First-principles data

compound, space group, system, theory, result
NaInW₂O₈, No. 3, -, PET-OMAD-S+D3(BJ) (machine-learned potential), lowest optical phonon at the zone centre (negative if imaginary) 84.12 cm⁻¹
fluorite-type PtSn₂, No. 225, -1.6% biaxial strain in the (001) plane, PBEsol, lowest optical phonon at the zone centre (negative if imaginary) 133.8 cm⁻¹
Mg2SbCl, R3m, -, PBEsol, lowest optical phonon at the zone centre (negative if imaginary) 53.79 cm⁻¹
Hf₂SnGeO₈, No. 71, at 10 GPa, MACE-MPA-0 (machine-learned potential), lowest optical phonon at the zone centre (negative if imaginary) 35.65 cm⁻¹
rutile SnO₂, -, +3% biaxial strain in the (001) plane, rigid-ion Morse (force field), lowest optical phonon at the zone centre (negative if imaginary) 165.1 cm⁻¹
In4P3Sb, Amm2, -, PET-MAD-S 1.6+D3(BJ) (machine-learned potential), lowest optical phonon at the zone centre (negative if imaginary) 37.66 cm⁻¹
SnZnGe₂N₄, No. 8, -, PET-MAD-S 1.6 (machine-learned potential), lowest optical phonon at the zone centre (negative if imaginary) -57.16 cm⁻¹
CaTi₂SnO₆, No. 123, on the lattice of PbTi2SnO6, MACE-MPA-0+D3(BJ) (machine-learned potential), lowest optical phonon at the zone centre (negative if imaginary) -178.9 cm⁻¹
HgCdSTe, No. 156, -, PBEsol, lowest optical phonon at the zone centre (negative if imaginary) 23.37 cm⁻¹
ordered Mg₀.₅Zn₀.₅O, No. 156, -, PBE, lowest optical phonon at the zone centre (negative if imaginary) 129.8 cm⁻¹; mean electronic relative permittivity 3.764; long-wavelength refractive index (mean over directions) 1.940
GaBP₂, No. 160, -0.5% uniaxial strain along [0001], MACE-MPA-0 (machine-learned potential), lowest optical phonon at the zone centre (negative if imaginary) 117.8 cm⁻¹
Ag₂CuHgAs₂S₆, No. 1, -, PET-OMat-S (machine-learned potential), lowest optical phonon at the zone centre (negative if imaginary) 25.00 cm⁻¹